According to PBE+D3(BJ), As5P3O12 (P1, #1) (remark: doubtful) has a mean distance from the P site to its 3 nearest neighbours of 1.648 Å.
According to DFT-PBEsol, ordered Ge1.5Si1.5P4 (Pm, #6) has a mean distance from the P site to its 3 nearest neighbours of 2.300 Å.
According to DFT-PBEsol, VMnP2Br2 (Pm, #6) has a mean distance from the P site to its 3 nearest neighbours of 2.274 Å.